Calculated properties

MACE-MPA-0 (machine-learned potential) predicts that ordered PtGe$_{0.5}$Si$_{0.5}$(100) (space group Pmc2$_{1}$) (9.1 Å thick layer) has a surface energy of 1.2 J/m2.
PBEsol predicts that a neutral Al vacancy (site 1 of 6) in NiCu3Al6 (space group P3m1) (30-atom cell, from the pure elements) has a defect formation enthalpy ΔH$_{f}$ of 1.3 eV.
HSE06 predicts that the (001) surface of Rh2B (space group Pnnm) (9.4 Å film) has a calculated energy gap of 0.0 eV.
BLYP gives the (100) surface of MgIrGe (space group P4/nmm) (10.2 Å film) a calculated energy gap of 0.0 eV.
HSE12s predicts that Sr2AgO2Br(11-20) (space group R-3m) (8.0 Å film) has a calculated smallest direct gap of 3.466 eV.
r²SCAN+D3(BJ)-ATM+SOC gives Nb4MoCN4 (space group P3m1) a near-Fermi-level density of states (DOS, window half-width ≈ 0.4 eV) of 0.167 states/eV per atom.
HSE06 predicts that AlAu$_{2}$LaZn(100) (space group I$\bar{4}$m2) (8.4 Å thick layer) (remark: doubtful: it includes the strain energy of another functional's geometry) has a surface energy of 1.1 J/m2.
rev-vdW-DF2 gives In$_{2}$STe$_{2}$(100) (space group Imm2) (8.7 Å thick layer) a CBM depth below vacuum of 4.2 eV.
BEEF-vdW gives As$_{2}$C$_{2}$Nb$_{3}$Ti(11$\bar{2}$0) (space group P3m1) (8.2 Å thick layer) an electron work function of 4.3 eV.
r2SCAN predicts that Au$_{5}$MgSr(100) (space group I$\bar{4}$m2) (14.3 Å thick layer) has a surface energy of 1.0 J/m2.
PBEsol predicts that tetragonal AlBiPt2Zr2 (space group I-42d) has an atomic volume of 21 Å³ per atom.
WC gives a substitutional Ti impurity at the La site in orthorhombic lanthanum gallate (1 out of 8) (remark: doubtful: it includes the strain energy of another functional's geometry) an energy of substitution of 4.1 eV.
PBEsol gives a (100) slab of cherepanovite (rhodium monoarsenide) (5.6 Å thick layer) an electron work function of 5.0 eV.
r²SCAN+rVV10 predicts that the neutral Br self-interstitial in Ba$_{2}$Br$_{2}$CN$_{2}$ (space group C2/m) (pure-element reservoirs, 28-atom supercell) has a defect formation enthalpy ΔH$_{f}$ of 0.0 eV.
HSE06 predicts that a neutral Ge-on-Sc antisite defect (next to 2 As, 1 Ge and 3 Te) in As$_{2}$GeSc$_{6}$Te$_{3}$ (space group P$\bar{1}$) (periodic cell with 36 atoms) has a near-Fermi-level density of states (DOS, window half-width ≈ 0.4 eV) of 0.288 states/eV per atom.
r2SCAN gives BGa$_{3}$InP$_{5}$(11$\bar{2}$0) (space group R3m) (3.8 Å thick layer) a CBM depth below vacuum of 3.7 eV.
r2SCAN predicts that As$_{4}$Ba$_{6}$BiSb (space group P31m) has a D$_{calc}$ of 5.130 g/cm³, a mean distance to the closest neighbouring atom of 3.050 Å, a cell parameter a of 9.005 Å, a lattice parameter c of 6.704 Å, an average Bi nearest-neighbor distance of 2.907 Å and an average Sb nearest-neighbor distance of 2.907 Å.
PBEsol gives Mo$_{2}$N$_{3}$(010) (space group Cm) (4.3 Å thick layer) an electron work function of 3.8 eV.
optB86b-vdW gives a neutral Pt monovacancy (site 2 of 3) in Ge$_{2}$PdPt$_{5}$Si (space group Cm) (periodic cell with 27 atoms) a near-Fermi-level density of states (DOS, window half-width ≈ 0.4 eV) of 0.250 states/eV per atom.
r2SCAN predicts that a substitutional Ru impurity at the Ag site in chalcopyrite silver aluminum sulfide (1 out of 10) has a total spin moment m$_{s}$ of the cell of 3 μB and a largest local spin magnetic moment μ$_{spin}$ of 2.130 μB.
r²SCAN+rVV10 predicts that Al$_{4}$CoNi$_{4}$Ti(010) (space group Cm) (8.1 Å thick layer) has an electron work function of 4.8 eV.
Stillinger-Weber (force field) predicts that CdHg5Se6 (space group P31m) has a Debye temperature (elastic) of 178.0 K.
MACE-MPA-0 (machine-learned potential) predicts that neutral O in an interstitial position in IrN$_{3}$Sr$_{3}$ (space group P6$_{3}$/m) (pure-element reservoirs, 28-atom supercell) has a defect formation enthalpy ΔH$_{f}$ of -4.6 eV.
PBEsol+SOC predicts that 1T-silicon ditelluride (remark: doubtful) has a near-Fermi-level density of states (DOS, window half-width ≈ 0.4 eV) of 0.425 states/eV per atom.
MACE-MPA-0 (machine-learned potential) gives a substitutional Ti impurity at the vanadium site in N$_{6}$Nb$_{4}$TaV (space group R3) (1 out of 4) an energy of substitution of -2.1 eV.
optB88-vdW gives La$_{2}$Se$_{12}$Ti$_{13}$ (space group C2/m) (long dopant–dopant distance) a near-Fermi-level density of states (DOS, window half-width ≈ 0.4 eV) of 0.780 states/eV per atom.
r2SCAN predicts that a substitutional N impurity at the C site (next to 1 Hf, 2 Nb and 3 Ta) in ordered HfTa$_{1.5}$Nb$_{1.5}$C$_{4}$ (space group C2/m) (x_N = 6.25%) has a near-Fermi-level density of states (DOS, window half-width ≈ 0.4 eV) of 0.293 states/eV per atom.
PBEsol gives a substitutional Ga impurity at the Zn site in La$_{2}$PdZn (space group P2$_{1}$/m) (1 out of 8) an energy of substitution of -0.5 eV.
optB88-vdW predicts that the (110) surface of Ru4PdSi5 (space group P4/mmm) (6.2 Å film) has a near-Fermi-level density of states (DOS, window half-width ≈ 0.2 eV) of 0.525 states/eV per atom.
r2SCAN gives AuAg2 (space group Immm) a near-Fermi-level density of states (DOS, window half-width ≈ 0.2 eV) of 0.250 states/eV per atom and a ⟨v$_{F}$⟩ of 12.42 10⁵ m/s.
r2SCAN predicts that AlF$_{6}$K$_{2}$(10$\bar{1}$0) (space group P$\bar{3}$m1) (9.7 Å thick layer) has a surface energy of 0.3 J/m2.
r²SCAN+SOC gives the (100) surface of PtZn3 (space group I4/mmm) (9.3 Å film) (remark: doubtful: it includes the strain energy of another functional's geometry) a surface energy of 1.5 J/m2.